Calculated properties

compound  case  theory  remark  lower limit of log10 of the uptake rate on Pt(111) over that on SiO2 (150 °C)  lower limit of log10 of the uptake rate on Pt(111) over that on SiO2 (250 °C)  lower limit of log10 of the uptake rate on Pt(111) over that on SiO2 (350 °C)  upper limit of log10 of the uptake rate on Pt(111) over that on SiO2 (150 °C)  upper limit of log10 of the uptake rate on Pt(111) over that on SiO2 (250 °C)  upper limit of log10 of the uptake rate on Pt(111) over that on SiO2 (350 °C)
clean Pt(111) vs. amorphous SiO2 with 4.1 OH/nm²  initial uptake of tricarbonyl(trimethylenemethane)ruthenium after the inhibitor trimethoxy(propyl)silane (100 Pa; a full layer wherever it stays), precursor partial pressure 10 Pa  transition-state theory on rev-vdW-DF2//r²SCAN+rVV10 (no better than guessing on published processes)  this method missed its lab check on sticking probabilities; first steps on ideal surfaces, not a film's selectivity; one patch of a glass that a learned potential made; the limits are for a further step that takes 1 s or no time; the reference surface relaxed to a lower form; the slab has a lower form; this approach missed its lab check on selectivity; uptake on Pt(111) is rough  -4.9  7.9  7.5  6.7  10.3  11.6